First-principles data

- GaAlNP (Pmc21): PET-OMAD-S (machine-learned potential) atomic volume 15.0 Å3/atom
- ordered Sn0.5Si0.5Ge2Pb (Amm2): LDA D(E) averaged from about 0.4 eV below to about 0.4 eV above EF 0.093 states/eV per atom, highest Γ-point phonon frequency of the simulation cell 345.5 1/cm, formation energy referenced to the Amm2 phases of SnSi3Ge4 and SnPb3Ge4 30.10 meV per atom